Computed values

| Crystal | Space group | Case | Functional | Remark | Result |
|---|---|---|---|---|---|
| Si-site vacancy close to the SiO$_{2}$/Si$_{0.75}$Ge$_{0.25}$(001) interface with relaxed Si$_{0.75}$Ge$_{0.25}$ | - | 1.2 Å into the Si0.75Ge0.25 from interface 1, at a site bonded to 1 Ge + 1 O + 2 Si | TASK | one site in one model; shallow levels aren't counted; includes a wider rearrangement of the stack; its rebonding leaves an atom further out short of a bond | stable charge state q at E$_{F}$ = E$_{V}$ (Si$_{0.75}$Ge$_{0.25}$) 0.00 e; equilibrium charge state with E$_{F}$ at the conduction band edge of Si$_{0.75}$Ge$_{0.25}$ -1 e |
| amorphous indium-zinc oxide (1:2 In:Zn) | - | 10 O atoms (those within 4 Å of the defect) at an O vacancy holding one H (charge -1; as H on metal; the missing O was bonded to 4 Zn; nearest metals Zn at 1.7 Å, Zn at 1.8 Å, Zn at 2.3 Å, Zn at 3.2 Å and Zn at 3.4 Å) | r²SCAN | not checked against measurements; a learned potential made the glass; it may ionize in a larger cell; metals trap two of the electrons, and in HSE06 such forms are almost never as stable as charge +1; includes a lasting rearrangement of the glass; without the cell's charged background, about 0.2 eV higher per unit of positive charge | average initial-state O 1s core-level binding energy shift relative to the same atoms in the defect-free structure 0.12 eV |
| HfZrO$_{4}$ | P$\bar{1}$ | W$_{i}$, an ordered alloy | HSE06 | - | nearest-neighbour distance d$_{NN}$ of W (neighbour: O), charge -2 2.09 angstrom |
| initially clean Al(111) surface with Br at a coverage of 4.8 × 10¹⁴ cm⁻² | - | recoil ejection of AlBr2 from the surface, kick along the outward normal to the group AlBr2 as a whole, which has 1 Al-Al and 1 Al-Br bonds to the surface and whose Al lies 0.98 Å below the highest atom, 0.83 nm² cell at 0 K | r2SCAN+rVV10 on r2SCAN geometries | the same calculation in r2SCAN missed its lab check on differences between elements' cohesive energies | energy cost of removing a neutral AlBr$_{2}$ group with both fragment and surface held rigid 2.85 eV |
| wurtzite GaN | P63mc | interstitial Cl, charge +1, no free-carrier scattering, 1e20 defects/cm³ | r2SCAN + T-matrix and Boltzmann transport | this method missed its lab check on dopants that give free carriers; the defect's scattering is probably a little low | phonon thermal conductivity normal to the c-axis at 300 K 71.2 W/m·K; c-axis lattice thermal conductivity κ$_{L}$ at 300 K 65.6 W/m·K |
| N_Si–H complex near the SiO$_{2}$/Si(001) interface (model 2) | - | 8.3 Å into the Si from interface 1 | HSE06 | one site in one model; this method missed its lab check | isotropic 29Si hyperfine parameter at the most spin-polarized atom in charge state +1 -96.5 MHz |
| reduced-density amorphous InGaZnO$_{4}$ (ρ = 5.24 g cm⁻³) | - | Zn atom (bonded to 4 O; 3.14 Å from the defect) at an O vacancy with one H 2.5 Å away (charge -1; as H on metal; the missing O was bonded to 2 In and 2 Zn; the metals nearest to the vacant site are In at 1.7 Å, Zn at 1.8 Å, In at 2.1 Å, Zn at 2.3 Å and Ga at 3.4 Å) | LAK on r2SCAN geometries | such values missed their lab check; a learned potential made the glass; it may ionize in a larger cell; metals trap two of the electrons, and in HSE06 such forms are almost never as stable as charge +1 | zinc-67 quadrupolar coupling C_Q -24.0 MHz |
| Si–O bond cleavage in Si(OSiH$_{3}$)$_{3}$-OH (a cluster model of SiO$_{2}$) by H$_{3}$PO$_{4}$ together with H$_{3}$O⁺ in aqueous solution | - | 3 further explicit waters, etchant at 1 mol/L, its parts already together, associative path | ωB97M-V/C-PCM//B3LYP-D4 | this method missed its lab check; in ωB97M-V/SMD it lies below a neighboring minimum, so is no barrier from that side | relative free energy of TS2 at 25 °C (Si-O cleavage, separated reactants taken as zero) 69.3 kJ/mol |
| bare α-Al2O3(0001) | - | reaction AlCl3(py)* + 3 H* (on O) → Al vacancy holding 3 H + AlCl3(py)(g) (py = pyridine) at a top Al atom (originally bonded to 3 O), 1.37 nm² cell | rev-vdW-DF2//r2SCAN+rVV10 | not checked against measurements; a state may be metastable | desorption energy of the volatile etch product 2.44 eV |
| amorphous Al$_{2}$O$_{3}$ capped with amorphous ZrO$_{2}$ | - | Zr atom (bonded to 6 O at 2.07 to 2.29 Å; 2.1 Å from the defect's centre; 4.8 Å into the amorphous ZrO2 from the other interface) at an O vacancy (charge 0; 5.5 Å into the amorphous ZrO2 from the interface) in a stack | PBEsol ΔSCF on HSE06 geometries | atoms' shifts narrowly missed their lab check; one small model of the interface | Zr 3d BE shift (reference: mean peak position inside the amorphous ZrO$_{2}$, defect absent) -1.09 eV; Zr 3d binding energy shift due to initial-state effects, relative to the line averaged over the interior of the amorphous ZrO$_{2}$ before the defect is introduced -0.56 eV; final-state contribution to the Zr 3d core-level shift relative to the mean line inside defect-free amorphous ZrO$_{2}$ -0.53 eV |
| P on Nb's site in amorphous Ni60Nb40 | - | mean over sites | RPBE on r2SCAN geometries | not checked against measurements; a learned potential made the glass; some hops differ from the host atom's; only 1 site gave a value; sites were chosen for an easy hop of the host's atom | defect-pair binding energy with a neighbouring V_Nb (positive: attractive, negative: repulsive) 0.06 eV |
| gaseous BBr3(py) | - | name: tribromo(pyridine)boron | CCSD(T)//ωB97X-D3(BJ) | not checked against measurements | vertical IP 9.25 eV; adiabatic ionization potential 8.81 eV; VEA 1.03 eV; adiabatic electron affinity (EA_a) 1.49 eV; anion VDE 1.68 eV |
| reaction Al(CH3)2Cl* → Al(CH3)Cl* + CH3* on Al-terminated RuAl(100) precovered with 2.5 Me-amd per nm² | - | 1.61 nm² cell, Me-amd: N,N'-dimethylacetamidinate | optB88-vdW//rev-vdW-DF2 | the same calculation in rev-vdW-DF2 missed its lab check on clean surfaces' barriers; the layer rearranges into a higher form than its reference, and a lower one may exist; any barrier to entering the layer is left out | E$_{TS}$ relative to the gas-phase reactant -0.67 eV |
| aqueous-phase oxidation of SiH(SiH$_{3}$)F-SiH$_{3}$ (a model cluster for silicon) by ClO⁻ at the Si-Si bond | - | 3 further explicit waters, etchant at 1 mol/L, multistep oxidation | DLPNO-CCSD(T)/CBS//B3LYP-D4 plus ωB97M-V/SMD solvation | this method missed its lab check | ΔG(separated reactants → reactant complex) at 25 °C 27.3 kJ/mol; ΔG$_{IM}$ relative to the sum of the isolated reactants (adduct intermediate, T = 25 °C) 1.9 kJ/mol; Gibbs energy of the second transition state relative to the separated reactants (Si-O forms, Si-Si breaks and O-Cl breaks, 25 °C) 31.8 kJ/mol; product-complex free energy at 25 °C, referenced to the free reactants -491.0 kJ/mol |
| amorphous gallium-zinc oxide (5:1 Ga:Zn) | - | Ga atom (bonded to 5 O at 1.86 to 2.15 Å), defect-free, quenched sample 3 | r2SCAN with semicore states | such values missed their lab check; a learned potential made the glass | ⁷¹Ga C_Q -15.3 MHz |
| monolayer MoS2, with one top S in 16 missing | - | etch step CF3I(g) → I and CF3, at the surface (CF3I breaking its C-I bond), 1.40 nm² cell | r2SCAN+rVV10 | - | change in zero-point energy upon adsorption, before reaction 0.01 eV; ZPE correction to ΔE$_{rxn}$ (product relative to separated reactants) -0.01 eV |
| cubic SrTiO3 | Pm-3m | Rh on Ti's site | DD-RSH-CAM | less sure for a partly filled d or f shell; a charge may not be stable; the carriers may be the host's own | triple donor level (+3/+2) above E$_{v}$ 0.70 eV; triple donor level (+3/+2) below E$_{c}$ 3.57 eV |
| Sc-substituted polar orthorhombic HfO$_{2}$ with Sc on 6.25% of cation sites and 1.56% of the O sites vacant to compensate it | - | (111) film at 0% biaxial strain, one quasi-random Hf30Sc2O63 cell, uniform polarization reversal with the polar and spacer layers swapping roles | PBEsol | the same calculation in r2SCAN+rVV10 missed its lab check; real films switch at far lower fields | theoretical intrinsic coercivity from the steepest slope of the polarization-reversal path, forward 15.2 MV/cm; homogeneous-switching coercive field from the path's steepest slope, backward 13.9 MV/cm |
| the reaction ZnCl2* → ZnCl* + Cl* on Ru(0001) precovered with 15.7 Zn per nm² | - | 1.02 nm² cell | optB88-vdW//rev-vdW-DF2 | the same calculation in rev-vdW-DF2 missed its lab check on clean surfaces' barriers | activation energy from the adsorbed reactant 0.04 eV; transition-state energy relative to the separately adsorbed products 0.14 eV; E$_{TS}$ relative to the gas-phase reactant -0.95 eV |
| Al$_{2}$O$_{3}$ on the cation-terminated (001) face of In$_{0.5}$Ga$_{0.5}$As | - | Al atom (bonded to 3 O at 1.70 to 1.80 Å and 1 In at 2.79 Å; 1.9 Å from the defect's centre; 2.6 Å into the amorphous Al2O3 from the interface) at an O vacancy (charge 0; 0.8 Å into the amorphous Al2O3 from the interface) in a stack | HSE06 ΔSCF | atoms' shifts narrowly missed their lab check; one small model of the interface; the alloy is an ordered stand-in; atoms move off their sites; the frozen core made Al's shifts 12% off in test molecules | Al 2p BE shift vs. the same atom without the defect -0.65 eV |
| Lu-substituted polar orthorhombic HfO$_{2}$ with Lu on 6.25% of cation sites and 1.56% of the O sites vacant to compensate it | - | (001) film at +2% biaxial strain, one quasi-random Hf30Lu2O63 cell | r2SCAN+rVV10 | - | effective number of nearest neighbors of Lu 6.3; mean interatomic distance from Lu to its bonded neighbors 2.232 angstrom; effective number of nearest neighbors of Hf 6.6; mean interatomic distance from Hf to its bonded neighbors 2.141 angstrom; effective number of nearest neighbors of O 3.3; mean interatomic distance from O to its bonded neighbors 2.145 angstrom |
| monolayer GaSe-type InTe on a polar monolayer of α-In2Se3-type Ga2Se3 | - | √3×√3 on 2×2 cells, rotated by 30°, the polar layer strained to fit, the polar layer's dipole away from GaSe-type InTe, which lies on its sixfold side | optB86b-vdW | not checked against measurements | valence band edge referenced to the upper vacuum level -5.532 eV; vacuum-aligned CBM (top-side vacuum reference) -4.887 eV |
| the reaction AlH3(N(CH3)3)* → AlH2(N(CH3)3)* + H* on Al/Rh-terminated RhAl(110) precovered with 11.9 F per nm² | - | 1.01 nm² cell | harmonic transition-state theory on rev-vdW-DF2 | this method missed its lab check on clean surfaces' barriers; the surface itself rearranges; the layer rearranges into a lower form than its reference; an adsorbed state may be short-lived; it may split as it lands; the layer has a lower arrangement that the search missed; the saddle has no imaginary mode on a rigid slab; counts from the reactant's rearranged layer; may include a further rebuilding of the surface; the saddle is mainly another motion than the bond's breaking; may be too fast, as any rise to the separated fragments isn't counted | log10(k$_{f}$/s⁻¹) at 200 °C 10.2; log10(k$_{f}$/s⁻¹) at 300 °C 10.6; log10(k$_{f}$/s⁻¹) at 400 °C 10.8 |
| amorphous phase of GeSe | - | reaction Ge-Ge + HCl → Ge-Cl + H-Ge of one molecule with one Ge-Ge bond, at one 2.52 Å bond picked as typical, with the attacked Ge bonded to 4 Ge, and the leaving Ge to 2 Se and 2 Ge at angles of 85°, 114° and 120° to the bond | transition-state theory on r2SCAN+rVV10 | not checked against measurements; a learned potential made the glass; other bonds change too; may be several orders of magnitude too high; no tunnelling or back reaction | decadic logarithm of the rate coefficient in s⁻¹ for a molecule in the site neighbouring the bond at 25 °C -8.1; decadic logarithm of the rate in s⁻¹, normalised per bond, with the dissolved molecules in equilibrium with 1 bar of gas at 25 °C -25.4 |